| compound | symmetry | theory | volume [Å³/atom] |
|---|---|---|---|
| ReW₃C₄ | Fmm2, no. 42 | DFT (r2SCAN) | 10.3 |